Calculated properties

| formula | symmetry | theory | result |
|---|---|---|---|
| F₇MoRb₃ | Cm | r2SCAN+U | E$_{form}$ -3.0 eV atom⁻¹ |
| CoRuO4 | I41md | r2SCAN+U | atomic volume 10 Å^3/atom |
| ReCd$_3$Na$_3$O$_8$ | R-3m, no. 166 | DFT-r2SCAN | density-of-states mass of conduction electrons 4.2 m_e; N$_c$ at 300 K 2.2e+20 per cm³; ΔE to next CB 0.29 eV; m$_h$* 1.2 m_e; density-of-states mass m$_d$* for holes 4.0 m_e; VB effective density of states at 300 K 2e+20 per cm³ |
| Ba2PtUS6 | I4/m | r2SCAN+rVV10 | energy offset between the first and second valence bands 0.08 eV |
| PtMnCl$_6$ | C2, no. 5 | r2SCAN+U+rVV10 shifted to the HSE06 gap | n (λ = 589 nm, E at 35° to c) 2.14; index of refraction at 589 nm along a principal axis tilted 15° from a 2.20; refractive index n$_b$ at 589 nm 2.20 |
| SnAlPt$_2$Ca | P4/nmm, no. 129 | DFT-r2SCAN | interband contribution to ε$_2$ at 3 eV 6.2; interband contribution to ε$_2$ at 5 eV 6.3 |
| C6H12Cl2GeSe2 | Cmc21 | r2SCAN+rVV10 | band gap pressure coefficient -150 meV/GPa; calculated volumetric deformation potential of the energy gap 1.82 eV; calculated change in the smallest direct energy gap per unit volumetric strain 1.34 eV; bulk modulus −V(∂P/∂V) 12.1 GPa |
| AlAgY$_2$ | Fm-3m, no. 225 | DFT-r2SCAN | ⟨q$_{Bader}$⟩(Y) 1.53 e; ⟨q$_{Bader}$⟩(Ag) -1.39 e; ⟨q$_{Bader}$⟩(Al) -1.66 e |
| AlIrBr6 | C2 | DFT-HSE06 | calculated E$_g$^dir 3.28 eV; calculated band gap including spin-orbit coupling 3.18 eV; calculated SOC-corrected minimum direct gap 3.23 eV |
| Sn$_6$NiCo | C2/m, no. 12 | DFT-r2SCAN | worst-axis ρ$_{0λ}$ 24.1 ×10⁻¹⁶ Ω m² |
| Al$_2$Ga$_2$Ca$_2$Sr | R-3m, no. 166 | DFT-r2SCAN | average interband dielectric loss factor ε″ over the 800–2500 nm band 9.1 |
| Yb$_2$C$_3$N$_6$ | R-3c, no. 167 | DFT-r2SCAN | valence band edge splitting ΔE$_v$ between spin channels 0.18 eV; width of the fully spin-polarized energy window above the CBM 4.12 eV |
| AuSb$_2$H$_4$F$_{16}$ | P-1, no. 2 | r2SCAN+rVV10 | single-crystal elastic constant C45 1.9 GPa; single-crystal elastic constant C46 0.1 GPa; single-crystal elastic constant C56 -2.4 GPa |
| V$_4$CuTe$_8$ | F-43m, no. 216 | r2SCAN+rVV10 | site-resolved magnetic moment (Cu) 0.03 μ_B; site-resolved magnetic moment (V) 1.76 μ_B |
| La$_8$P$_3$Se$_4$S | R-3m, no. 166 | r2SCAN+rVV10 | atomic volume 28 Å^3/atom |
| CaGeP$_2$ | I-42d, no. 122 | r2SCAN with spin–orbit coupling | SOC-corrected r2SCAN band gap 1.10 eV |
| HfAs2 | Pnma | DFT-r2SCAN | DOS(E$_F$) 0.090 per eV per atom |
| Al$_2$GaRhSc$_3$Ge$_2$ | Amm2, no. 38 | DFT-r2SCAN | calculated E$_g$ 0.0 eV |
| Y6As3PSe2 | C2/m | DFT-r2SCAN | partial DOS of Y 4d states at E$_F$ per eV and Y atom 0.44; partial DOS of As 4s states at E$_F$ per eV and As atom 0.002; partial DOS of As 4p states at E$_F$ per eV and As atom 0.071; partial DOS of P 3p states at E$_F$ per eV and P atom 0.062; partial DOS of Se 4p states at E$_F$ per eV and Se atom 0.062 |
| KIBr6 | P1 | r2SCAN with spin–orbit coupling | VB spin splitting 0.00 meV; spin-splitting parameter α of the valence band 0.05 eV Å; spin-orbit-induced spin splitting in the conduction band 8 meV; spin-splitting coefficient α$_{CB}$ 0.17 eV Å |
| V$_4$CuLiO$_{12}$ | C2, no. 5 | DFT-r2SCAN | E above hull 47 meV atom⁻¹; atomization energy per atom 5.44 eV atom⁻¹; crystal density 3.33 g/cc |
| UGaCsI$_6$ | P-31c, no. 163 | r2SCAN+U | magnitude of the U spin magnetic moment with spin-orbit coupling 1.95 μ_B |
| YFrTe$_2$ | R-3m, no. 166 | r2SCAN+rVV10 shifted to the HSE06 gap | RI at 589 nm (polarization ⊥ c) 2.81; refractive index at 589 nm for light polarized along c 2.70 |
| ZnTlPO$_4$ | P2$_1$, no. 4 | DFT-r2SCAN | thallium 6s occupation number per atom 1.9; occupied Tl 6s band center relative to the valence band maximum -2.43 eV; thallium 6p occupation number per atom 0.5; occupied Tl 6p band center relative to the valence band maximum -3.17 eV; zinc 3d occupation number per atom 9.9; occupied Zn 3d band center relative to the valence band maximum -4.15 eV |